{"compound": "CaO2", "space_group": "C2/c", "system": "(111) surface, ending in O over Ca, O and O, from the bulk band edges", "method": "DFT-HSE06", "electron affinity [eV]": 0.16}
{"compound": "monoclinic Ca2InRhO6 (0 1 0) surface", "space_group": "P21/c", "system": "terminated by O over O and Ca, from the bulk band edges", "method": "DFT-HSE06", "electron affinity [eV]": 5.33}
{"compound": "orthorhombic RbLiBr2 (1 3 0) surface", "space_group": "Cmcm", "system": "terminated by Li over Rb, from the bulk band edges", "method": "DFT-HSE06", "electron affinity [eV]": 1.02}
{"compound": "monoclinic Rb2WCl6 (2 0 -1) surface", "space_group": "C2/m", "system": "terminated by RbCl3 over W, from the bulk band edges", "method": "r2SCAN+U+rVV10", "electron affinity [eV]": 4.40}
{"compound": "laurionite (Pb(OH)Cl)", "system": "(0 0 1) surface, terminated by Cl over H, from the bulk band edges", "method": "DFT-r2SCAN", "electron affinity [eV]": 2.55}
{"compound": "monoclinic Ag2HgSnTe2Se2 (0 0 1) surface", "space_group": "C2", "system": "terminated by a half-occupied layer of Hg over Te, from the bulk band edges", "method": "DFT-HSE06", "electron affinity [eV]": 4.97}
{"compound": "monoclinic AgMgNiF6 (0 0 1) surface", "space_group": "C2/c", "system": "terminated by Ag over 3 F, from the bulk band edges", "method": "DFT-HSE06", "electron affinity [eV]": 5.65}
{"compound": "monoclinic Ba3Si4P6 (0 0 1) surface", "space_group": "P21/m", "system": "terminated by 2 P over Ba, from the bulk band edges", "method": "DFT-HSE06", "electron affinity [eV]": 3.54}
{"compound": "AgFe(SO4)2", "space_group": "C2/m", "system": "(001) surface, ending in half a plane of Ag over O, from the bulk band edges", "method": "r2SCAN+U", "electron affinity [eV]": 4.53}
{"compound": "tetragonal MgZn3Se4 (1 0 2) surface", "space_group": "I-42m", "system": "terminated by MgZn3Se4 over MgZn3Se4, from the bulk band edges", "method": "DFT-r2SCAN", "electron affinity [eV]": 3.93}
{"compound": "monoclinic AgCuTiTe3 (4 0 -1) surface", "space_group": "C2/m", "system": "terminated by AgTe over Te, from the bulk band edges", "method": "r2SCAN+rVV10", "electron affinity [eV]": 4.54}
{"compound": "Cu3NbTe3Se", "space_group": "R3m", "system": "(10-11) surface, ending in half a plane of Cu over Te, from the bulk band edges", "method": "r2SCAN+rVV10", "electron affinity [eV]": 3.52}
{"compound": "double perovskite La2ZnIrO6 (0 1 0) surface", "system": "terminated by a half-occupied layer of O over a half-occupied layer of O, La, O, ZnIr, O, La, 2 O, 2 O and La, from the bulk band edges", "method": "DFT-r2SCAN", "electron affinity [eV]": 4.18}
{"compound": "tetragonal CaNiCoF6 (0 0 1) surface", "space_group": "P42nm", "system": "terminated by 2 F over Co, from the bulk band edges", "method": "r2SCAN+U", "electron affinity [eV]": 2.33}
{"compound": "rhombohedral Ba6SnNb4O18 (0001) surface", "space_group": "R-3m", "system": "terminated by Ba over 3 O, from the bulk band edges", "method": "DFT-HSE06", "electron affinity [eV]": 1.13}
{"compound": "orthorhombic FeSO4 (1 0 0) surface", "space_group": "Pnma", "system": "terminated by a half-occupied layer of Fe over 3 O, from the bulk band edges", "method": "r2SCAN+U", "electron affinity [eV]": 2.61}
{"compound": "Ag2CuFeF7", "space_group": "C2/c", "system": "(20-1) surface, ending in half a plane of F over F and F, from the bulk band edges", "method": "r2SCAN+U", "electron affinity [eV]": 5.08}
{"compound": "orthorhombic YCuS2 (1 0 1) surface", "space_group": "Pnma", "system": "terminated by S over Cu, from the bulk band edges", "method": "DFT-HSE06", "electron affinity [eV]": 3.47}
{"compound": "triclinic CsSnSe3 (1 0 0) surface", "space_group": "P-1", "system": "terminated by Se over CsSnSe, from the bulk band edges", "method": "r2SCAN+rVV10", "electron affinity [eV]": 4.07}
{"compound": "hexagonal La3BeVS7 (11-20) surface", "space_group": "P63", "system": "terminated by La over LaS2, from the bulk band edges", "method": "DFT-r2SCAN", "electron affinity [eV]": 3.70}
{"compound": "orthorhombic CuAlTeS (1 1 0) surface", "space_group": "I212121", "system": "terminated by CuAlS2 over CuAlTe2, from the bulk band edges", "method": "DFT-r2SCAN", "electron affinity [eV]": 4.05}
{"compound": "tetragonal double perovskite Sr2GaSbO6 (0 0 1) surface", "system": "terminated by GaSbO4 over Sr2O2, from the bulk band edges", "method": "DFT-HSE06", "electron affinity [eV]": 3.74}
{"compound": "CaCrP2O7", "space_group": "P-1", "system": "(101) surface, ending in 2 O over Cr, from the bulk band edges", "method": "r2SCAN+U", "electron affinity [eV]": 2.78}
{"compound": "pseudocubic Si3P4 (1 1 0) surface", "space_group": "P-43m", "system": "terminated by P over 2 Si, from the bulk band edges", "method": "DFT-HSE06", "electron affinity [eV]": 4.34}